First-principles data

We ran HSE06 ΔSCF on a Si atom (bonded to 3 N at 1.73 to 2.10 Å and 1 Ga at 2.53 Å; 2.5 Å from the defect's centre; 1.7 Å into the amorphous Si3N4 from the interface at the metal face (0001) of Al0.25Ga0.75N) at a Ga dangling bond (backed by three N) (charge -1; 0.5 Å into the Al0.25Ga0.75N from the interface at the metal face (0001) of Al0.25Ga0.75N) in a stack of Si3N4 on polar Al0.25Ga0.75N surfaces (remark: atoms' shifts narrowly missed their lab check; one small model of the interface; the defect has rebonded away from its first site; the frozen core made Si's shifts 12% too large in test molecules) and found that its Si 2p core-level shift relative to the same atom in the defect-free structure is -1.48 eV.
We ran HSE06 ΔSCF on a Si atom (bonded to 3 O at 1.65 to 1.66 Å and 1 Si at 2.49 Å; 1.4 Å from the defect's centre; 2.8 Å into the amorphous SiO2 from the Si/SiO2 interface at the channel's lower face) at an O vacancy (charge 0; 1.7 Å into the amorphous SiO2 from the SiO2/Hf0.5Zr0.5O2 interface nearest the channel's lower face) in a stack of Hf0.5Zr0.5O2 on Si(001) with an interfacial SiO2 layer (remark: atoms' shifts narrowly missed their lab check; one small model of the interface; the frozen core made Si's shifts 12% too large in test molecules; includes this model's interface dipole) and found that its binding-energy shift of the Si 2p photoemission line from its mean position in the defect-free Si interior is 3.67 eV.